DFT results

## Na4Ga3Ge3O12Cl (#218)
DFT (r2SCAN) results
average partial charge on sodium by Bader partitioning: 0.89 e
average partial charge on gallium by Bader partitioning: 1.98 e
average partial charge on germanium by Bader partitioning: 2.49 e
average partial charge on oxygen by Bader partitioning: -1.34 e
average partial charge on chlorine by Bader partitioning: -0.87 e